Computed values

Bi3In4Sb in P-43m, cubic | DFT-PBEsol (remark: metallic, and in good metals electrons carry most of the heat; the lattice part leaves out scattering by electrons, so may be too high) | average κL at room temperature 3.260 W/(m·K) | Tr(κL)/3 at room temperature with zero isotopic mass variance 3.262 W/(m·K)
PdB in I4/mmm, tetragonal | LDA (VWN) | density of states within about 0.2 eV of the Fermi energy 0.259 states/eV per atom | average Fermi velocity 4.746 10⁵ m/s
RbScHgBr6 in P312 | DFT (LDA) (remark: doubtful: it relaxed to a cell whose proportions differ from the given one's by over 8%) | V/N 30.9 Å³ per atom
MgTaIrZn in F-43m | hybrid DFT (HSE06) | computed direct gap Eg,dir 1.265 eV | harmonic average of the effective mass of holes over crystal directions 0.522 m₀